We ran r²SCAN on Ba3SrMg2Si4O14 [Cm] and found that its average on-site force constant of Ba is 114 N/m, its average on-site force constant of Sr is 105 N/m, its average on-site force constant of Mg is 210 N/m, its average on-site force constant of Si is 736 N/m and its average on-site force constant of O is 283 N/m.
We ran r²SCAN on erbium ruthenate pyrochlore and found that its average on-site force constant of Er is 194 N/m, its average on-site force constant of Ru is 458 N/m and its average on-site force constant of O is 210 N/m.
When WC-type molybdenum mononitride is calculated with r²SCAN, the average on-site force constant of Mo is 268 N/m and the average on-site force constant of N is 167 N/m.
We ran r²SCAN on bismuth magnesium titanate [R3, no. 146] and found that its average on-site force constant of Bi is 182 N/m, its average on-site force constant of Mg is 164 N/m, its average on-site force constant of Ti is 345 N/m and its average on-site force constant of O is 166 N/m.
When ScSnNbO6 [P42nm] is calculated with r²SCAN, the average on-site force constant of Sc is 230 N/m, the average on-site force constant of Sn is 400 N/m, the average on-site force constant of Nb is 418 N/m and the average on-site force constant of O is 212 N/m.
We ran r²SCAN on YCo₂B₂ [I4/mmm, no. 139] and found that its average on-site force constant of Y is 127 N/m, its average on-site force constant of Co is 300 N/m and its average on-site force constant of B is 187 N/m.
When CdSnAsP [I2₁2₁2₁, no. 24] is calculated with r²SCAN+rVV10, the average on-site force constant of Cd is 92 N/m, the average on-site force constant of Sn is 174 N/m, the average on-site force constant of As is 152 N/m and the average on-site force constant of P is 154 N/m.
We ran r²SCAN on ordered In₂.₅Ga₀.₅S₄ [I-4, no. 82] and found that its average on-site force constant of In is 98 N/m, its average on-site force constant of Ga is 148 N/m and its average on-site force constant of S is 92 N/m.
When Ba₃Zr₂VO₉ [C2/m, no. 12] is calculated with r²SCAN+U, the average on-site force constant of Ba is 109 N/m, the average on-site force constant of Zr is 342 N/m, the average on-site force constant of V is 300 N/m and the average on-site force constant of O is 157 N/m.
We ran r²SCAN on K₆CdO₄ [P6₃mc, no. 186] and found that its average on-site force constant of K is 47 N/m, its average on-site force constant of Cd is 150 N/m and its average on-site force constant of O is 76 N/m.
When Bi₂FeTiO₆ [P1, no. 1] is calculated with r²SCAN+U, the average on-site force constant of Bi is 177 N/m, the average on-site force constant of Fe is 152 N/m, the average on-site force constant of Ti is 334 N/m and the average on-site force constant of O is 154 N/m.
When farringtonite magnesium phosphate [P2₁/c, no. 14] is calculated with r²SCAN, the average on-site force constant of Mg is 184 N/m, the average on-site force constant of P is 1059 N/m and the average on-site force constant of O is 362 N/m.
We ran r²SCAN+rVV10 on YMgScSe₄ [Imma, no. 74] and found that its average on-site force constant of Y is 136 N/m, its average on-site force constant of Mg is 84 N/m, its average on-site force constant of Sc is 112 N/m and its average on-site force constant of Se is 104 N/m.
We ran r²SCAN on HoCoGe [Pnma, no. 62] and found that its average on-site force constant of Ho is 122 N/m, its average on-site force constant of Co is 98 N/m and its average on-site force constant of Ge is 140 N/m.
We ran r²SCAN on gallium antimonate [P2₁/c, no. 14] and found that its average on-site force constant of Ga is 255 N/m, its average on-site force constant of Sb is 601 N/m and its average on-site force constant of O is 261 N/m.
When SrAlO(BO3) [Pccn] is calculated with r²SCAN, the average on-site force constant of Sr is 109 N/m, the average on-site force constant of Al is 453 N/m, the average on-site force constant of B is 647 N/m and the average on-site force constant of O is 328 N/m.